DFT results

Ca2Ag17 intermetallic (R-3m), (10-10) slab | DFT (r2SCAN) | work function: 3.83 eV
Na2SrTeI2 (P4/nmm) | r2SCAN+rVV10, without spin-orbit coupling, averaged at 300 K, over all directions | mean hole mass: 0.71 mₑ